{"formula": "cubic CoGa(110)/cubic Ag(110) interface", "xc": "r2SCAN+rVV10", "ideal work of separation (W_sep) [J/m2]": 2.58, "shortest interatomic distance across the interface [Å]": 2.66, "work function of CoGa minus that of Ag [eV]": 0.800}